Task: estimate the r²SCAN+D3(BJ) result for TlGaSSe (P63mc) (+2.4% (0001) biaxial strain).
Answer: energy relative to the unstrained cell 7.976 meV/atom and mean in-plane stress, positive in tension 1.959 GPa

Task: estimate the PET-OMAD-S (machine-learned potential) result for YZrSb2 (R-3m).
Answer: lowest optical phonon at the zone centre (negative if imaginary) 131.3 cm⁻¹